Computed values

tetragonal Nb₄CoP (space group P4/mcc), neutral cobalt vacancy defect, 24-atom cell; GGA-PBE; density of states N(E) averaged over approximately E_F ± 0.4 eV: 0.972 states/eV per atom
monoclinic Sn₄SSe₇ (space group Pm); r2SCAN+D3(BJ)-ATM (remark: doubtful: the k-points may have missed a band edge, or a crossing of bands); hole effective mass (harmonic mean over directions): 0.469 m_e
trigonal CaPb₃I₈ (space group P3̄m1), free-standing 2D crystal, 2 layers; PBE+D3(BJ); E_vac − E_CBM: 3.58 eV
zinc-blende GaAs (space group F-43m), (110) surface, 8.0 Å film; GGA-PBEsol; surface formation energy: 0.68 J m⁻²; vs measured: surface energy 0.86 J/m² (zinc-blende, (110) face)
D022 TaAl3 (space group I4/mmm), (100) surface, 3.9 Å film; GGA-PBE; vacuum work function: 4.27 eV; vs measured: TaAl3 (phase not stated): work function 3 eV (1500 K, approximate)
hexagonal VNb₂CN₂ (space group P6̄m2), substitutional antimony on the vanadium site, 1 in 4; GGA-PBE (remark: doubtful: it includes the strain energy of another functional's geometry); energy of substitution: 6.30 eV
cubic MoZn₇ (space group Fm3̄m), neutral molybdenum vacancy defect, 32-atom cell, Mo-rich; SevenNet-0 (machine-learned potential); E_form: 1.31 eV
In3Ga3Al2As8 (space group Pm); GGA-PBEsol; volume: 24.7 Å³ per atom